First-principles data

Within mBEEF, Ge5Si2C in P3m1, No. 156 is found to have a formation energy of 0.3 eV/atom.

Heusler TiCu2In in Fm-3m was studied in HSE, where its formation energy equals -0.1 eV/atom.

Within TM, KF2H in P63/mmc is found to have a formation energy of -2.2 eV/atom. As measured, KF2H (I4/mcm) has a formation enthalpy of -927.7 kJ/mol (298.15 K).

In2GaAl3P6 in P31m was studied in r2SCAN-L, where its formation energy equals -0.5 eV/atom.

Cd3SnSe4 in I-42m, No. 121 was studied in r2SCAN+SOC, where its formation energy equals -0.6 eV/atom.

KRb2TlCl6 in R-3, No. 148 was studied in r²SCAN, where its formation energy equals -1.7 eV/atom.

Within GGA-PBEsol, Ba3NP in P63/mmc is found to have a formation energy of -0.8 eV/atom.

Within MACE-MPA-0 (machine-learned potential), BaCaOsO6 in P3 is found to have a formation energy of -2.0 eV/atom.

Pt2ZrTiS4Se4 in C2/m, No. 12 was studied in HSE06+D3(BJ), where its formation energy equals -0.9 eV/atom.

Within r2SCAN+rVV10, TaIn2F8 in C2/m, No. 12 is found to have a formation energy of -2.9 eV/atom.

Cu2CaSiS3Se in Cm, No. 8 was studied in WC (remark: doubtful: it includes the strain energy of another functional's geometry), where its formation energy equals -0.8 eV/atom.

Within rev-vdW-DF2, Li2ZrCl6 in R-3 is found to have a formation energy of -2.0 eV/atom.

Ti2SnS5Se in P3m1, No. 156 was studied in LDA, where its formation energy equals -1.1 eV/atom.

Within RPA@r2SCAN, CsLiTe in P-6m2, No. 187 is found to have a formation energy of -1.2 eV/atom.

Within HSE, HfZrTi2Si4 in Pm, No. 6 is found to have a formation energy of -0.9 eV/atom.

Within GGA-PBEsol, Rb2InScS4 in P-3m1, No. 164 is found to have a formation energy of -1.4 eV/atom.